DFT-r2SCAN predicts that hexagonal Er (P6₃/mmc) (remark: 4f moments left out) has a magnetic moment per atom of 0.60 μ_B/atom. In experiments on it, the saturation moment per atom is 9.1 μB (0 K).
HSEsol gives CsCl-type TmCd (Pm-3m) a Debye temperature (Θ_D) of 221 K.